Calculated properties

Task: estimate the r²SCAN result for Sr2PtNiO6 (R-3) ((11-20) biaxial strain, ε_∥ = -1.5%, ε_⊥ = 0).
Answer: elastic strain energy 6.685 meV atom⁻¹ and average of the two in-plane principal stresses (tension taken as positive) -5.873 GPa

Q: What does PBEsol give for strontium peroxide (C2/c) (sheared by +2.25% between the [010] and [001] axes)?
A: The elastic strain energy is 0.805 meV atom⁻¹ and the shearing stress is 0.769 GPa.

Q: What does PET-MAD-S 1.6 (machine-learned potential) give for Sc6AsN5 (P31m) (under biaxial strain of +0.5% in the (0001) plane)?
A: The elastic strain energy is 0.237 meV atom⁻¹ and the average of the two in-plane principal stresses (tension taken as positive) is 0.492 GPa.

Q: What does MACE-MPA-0 (machine-learned potential) give for MoCo5 (Cmmm) (under biaxial strain of +3% in the (100) plane)?
A: The elastic strain energy is 16.78 meV atom⁻¹ and the average of the two in-plane principal stresses (tension taken as positive) is 7.076 GPa.

Q: What does AM05 give for WO3 (P4/nmm) (+1.5% shear strain between [001] and [100])?
A: The elastic strain energy is 0.591 meV atom⁻¹ and the shearing stress is 0.896 GPa.

Task: estimate the r²SCAN result for Ir2InB (Cmcm) (uniaxial strain ∥ [010]: -0.5%).
Answer: elastic strain energy 0.291 meV atom⁻¹ and uniaxial stress (+ tensile, − compressive) -1.310 GPa

Task: estimate the r²SCAN result for barium metaniobate (Pmma) (under biaxial strain of +1.6% in the (010) plane).
Answer: elastic strain energy 6.407 meV atom⁻¹ and average of the two in-plane principal stresses (tension taken as positive) 4.820 GPa

Task: estimate the MACE-MPA-0+D3(BJ) (machine-learned potential) result for ilmenite-type ZnSiO3 (R-3) (+3.6% uniaxial strain along [0001], other dimensions held).
Answer: elastic strain energy 9.757 meV atom⁻¹ and uniaxial stress (+ tensile, − compressive) 9.042 GPa

Task: estimate the SevenNet-l3i5 (machine-learned potential) result for TiW2Mn (P4/nmm) (under biaxial strain of +2.4% in the (001) plane).
Answer: elastic strain energy 11.85 meV atom⁻¹ and average of the two in-plane principal stresses (tension taken as positive) 5.366 GPa

Q: What does PBEsol give for RhCo2Ni8 (C2/m) ((010) biaxial strain, ε_∥ = -2.4%, ε_⊥ = 0) (remark: doubtful)?
A: The elastic strain energy is 21.96 meV atom⁻¹.

Q: What does PET-OMAD-S (machine-learned potential) give for D022 NbPd3 (under biaxial strain of +3% in the (110) plane)?
A: The elastic strain energy is 28.89 meV atom⁻¹ and the average of the two in-plane principal stresses (tension taken as positive) is 10.05 GPa.

Task: estimate the PET-OMAD-S (machine-learned potential) result for W7Co6 (R-3m) (under biaxial strain of -1.2% in the (10-10) plane).
Answer: elastic strain energy 5.963 meV atom⁻¹ and average of the two in-plane principal stresses (tension taken as positive) -6.358 GPa

Task: estimate the SevenNet-0 (machine-learned potential) result for Cu2HgSnSe2S2 (Fmm2) ((001) biaxial strain, ε_∥ = +1.6%, ε_⊥ = 0).
Answer: elastic strain energy 4.302 meV atom⁻¹ and average of the two in-plane principal stresses (tension taken as positive) 1.740 GPa

Task: estimate the PBEsol result for FeCo2Sn (P4/mmm) ((001) biaxial strain, ε_∥ = +1.6%, ε_⊥ = 0) (remark: doubtful).
Answer: elastic strain energy 6.159 meV atom⁻¹

Q: What does SevenNet-l3i5 (machine-learned potential) give for RbCo3O6 (C2/m) (under biaxial strain of -1% in the (010) plane)?
A: The elastic strain energy is 0.754 meV atom⁻¹ and the average of the two in-plane principal stresses (tension taken as positive) is -0.862 GPa.

Q: What does PET-MAD-S 1.6 (machine-learned potential) give for Ti7W5 (Cmmm) (under biaxial strain of -3% in the (001) plane)?
A: The elastic strain energy is 16.72 meV atom⁻¹ and the average of the two in-plane principal stresses (tension taken as positive) is -5.749 GPa.